| Formula | Symmetry | System | Theory | Result |
|---|---|---|---|---|
| TaNbC2 | P-6m2 | - | DFT-PBEsol | lowest optical phonon at the zone centre (negative if imaginary) 159.8 cm⁻¹ |
| CTe2 | Cmce | at 4 GPa | r²SCAN+D3(BJ) | volume 25.3 Å³ per atom |